Computed values

Crystal, System, Theory, Remark, Result
amorphous ternary oxide containing gallium and zinc in a mole ratio of 1 to 2, "Ga atom (with a share of the trapped electrons; neighbours O at 1.83, 1.90 and 1.91 Å; nearest metal Ga at 2.48 Å; 1.43 Å from the defect) at an O vacancy (charge 0; the missing O was bonded to 3 Ga; nearest metals Ga at 1.4 Å, Ga at 1.7 Å, Ga at 2.4 Å, Zn at 3.4 Å and Zn at 3.7 Å)", r2SCAN meta-GGA, a learned potential made the glass; includes a lasting rearrangement of the glass, change in s-orbital occupation in the atomic sphere relative to the same atom in the defect-free structure 0.08
Ga2O3 in the amorphous phase, "Ga atom (bonded to 5 O; to 4 O without the defect; 3.89 Å from the defect) at an O vacancy (charge +2; the missing O was bonded to 3 Ga; nearest metals Ga at 2.4 Å, Ga at 2.7 Å, Ga at 2.8 Å, Ga at 3.0 Å and Ga at 3.0 Å)", r2SCAN meta-GGA, "not checked against measurements; a learned potential made the glass; without the cell's charged background, about 0.2 eV higher per unit of positive charge; with the core hole its sign may differ", Ga 1s XPS binding energy shift (initial-state approximation) referenced to the mean of all Ga sites in the defect-free film 0.06 eV; initial-state chemical shift of the Ga 1s XPS binding energy from the same atom's defect-free value -0.05 eV